crystal & symmetry & functional & remark & formation energy per atom [eV/atom] \\
\hline
HfSn3Se8 & P-3m1 & LDA & doubtful: it includes the strain energy of another functional's geometry & -0.52 \\
BaWPO₆ & No. 149 & r²SCAN & - & -2.45 \\
TaMnRh₆ & No. 123 & mBEEF & doubtful: it includes the strain energy of another functional's geometry & -0.45 \\
BiTaSe₄ & No. 12 & RPA@r²SCAN & doubtful: it includes the strain energy of another functional's geometry & -0.56 \\
MoPt₄ & No. 87 & TPSS & doubtful: it includes the strain energy of another functional's geometry & -0.27 \\
Mg₂Sc₂Co & No. 139 & BEEF-vdW & - & -0.20 \\
Ti₃Ir₂PdZnIn₂ & No. 38 & PBEsol & - & -0.55 \\
Ta₄MnRu & No. 59 & r²SCAN & - & -0.18 \\
LiGeP & R3m & r²SCAN & - & -0.37 \\
Ta₃Co₄Al & No. 123 & r²SCAN & - & -0.21 \\
TaRuCu₄ & No. 216 & HSE06 & - & 0.03 \\
WZrTiSe₆ & No. 8 & rev-vdW-DF2 & - & -0.90 \\